DFT results

With r²SCAN, we obtain for Tl$_{2}$CO$_{3}$ (Cmc2$_{1}$, #36) a net magnetic moment μ of 0.00 μB per atom. With G0W0@r2SCAN, we obtain for alpha-MnSO$_{4}$ (start: r²SCAN) a G₀W₀(r²SCAN) bandgap of 7.08 eV, a smallest direct QP gap between same-spin bands from single-shot GW on r2SCAN of 7.40 eV, an energy separation between spin-up and spin-down conduction band edges from one-shot GW on r2SCAN of 0.00 eV and an exchange splitting of the valence band maximum from G₀W₀ on top of r²SCAN of 0.00 eV.